{"compound": "clean Ru(0001) surface", "system": "one impact of a neutral 25 eV O atom, 0° off normal, aimed 0.1 Å from the uppermost Ru, initial line of flight 0.10 Å from top Ru and 1.48 Å from Ru at depth 2.0 Å, T_sub = 0 K", "method": "r2SCAN molecular dynamics", "remark": "not checked against measurements; the pseudopotentials make the closest collision's repulsion too high; one trajectory, not a mean", "final count N_broken of broken slab bonds": 0.00}
{"compound": "clean Si(100)-p(2×2) with buckled dimers", "system": "one impact of a neutral 25 eV Xe atom, 0° off normal, aimed 0.1 Å from the uppermost Si, initial line of flight 0.10 Å from top Si and 1.82 Å from Si at depth 1.4 Å, T_sub = 0 K", "method": "r2SCAN molecular dynamics", "remark": "not checked against measurements; the slab is thin for this impact; not converged with the k-mesh; one trajectory, not a mean", "number of the slab's original bonds that stay broken between surviving atoms after relaxing": 5, "newly formed bond count in the slab among the atoms that remain, after relaxation": 11}
{"compound": "(111) face of copper, initially clean, with 9.1 Cl per nm² added", "system": "one impact of a neutral 50 eV Ar atom, 0° incidence (along the normal), aimed 0.1 Å from the top Cu atom, passing an Cl 1.6 Å above the top at 1.83 Å and another Cl 1.6 Å above the top at 1.97 Å, slab temperature 0 K", "method": "PBEsol molecular dynamics", "remark": "not checked against measurements; one trajectory, not a mean", "number of the slab's original bonds that stay broken between surviving atoms after relaxing": 38, "newly formed bond count in the slab among the atoms that remain, after relaxation": 32}
{"compound": "rearranged form of amorphous Al2O3 with F", "system": "one impact of a neutral 15 eV Ar atom, incident along the normal, aimed at a point 0.1 Å from the highest atom, which is F, on a line that passes 0.07 Å from F 1.3 Å above the top and 0.98 Å from Al at the top, slab at 0 K", "method": "r2SCAN molecular dynamics", "remark": "not checked against measurements; one trajectory, not a mean; a learned potential made the glass", "number of the slab's original bonds that stay broken between surviving atoms after relaxing": 2, "newly formed bond count in the slab among the atoms that remain, after relaxation": 2}
{"compound": "free sheet of graphene", "system": "one impact of a neutral 25 eV Ne atom, incident along the normal, aimed at a point 0.1 Å from the highest C atom, on a line that passes 0.10 Å from C at the top and 1.36 Å from C at the top, slab at 0 K", "method": "r2SCAN molecular dynamics", "remark": "not checked against measurements; one trajectory, not a mean", "final count N_broken of broken slab bonds": 0.00}
{"compound": "two-dimensional WS2 monolayer", "system": "one impact of a neutral 15 eV Ar atom, 0 K slab, normal-incidence trajectory whose line lies 0.49 Å from S at the top and 1.42 Å from W 1.6 Å under the top", "method": "r2SCAN molecular dynamics", "remark": "not checked against measurements; one trajectory, not a mean", "final count N_broken of broken slab bonds": 0.00}
{"compound": "amorphous SiO2 with 4.1 Si-CH3 per nm²", "system": "one impact of a neutral 25 eV Ar atom, normal-incidence trajectory aimed 0.1 Å off the centre of the widest gap between topmost atoms, 1.83 Å from O 1.7 Å below the top and 1.53 Å from O 2.5 Å below the top, slab at 0 K", "method": "r2SCAN molecular dynamics", "remark": "not checked against measurements; a longer run might end differently; one trajectory, not a mean; a learned potential made the glass", "final count N_broken of broken slab bonds": 0.00}